We ran PBEsol on ScRuGe(10-10) [P-62m] (film 17.8 angstroms in thickness) and found that its DOS near E<sub>F</sub> (about ±0.2 eV) is 0.493 states/eV per atom.
When the (010) surface of W3GeSi5 [Imm2] (19.5 Å film) is calculated with PET-MAD-S 1.6 (machine-learned potential), the specific surface energy is 2.92 J m-2.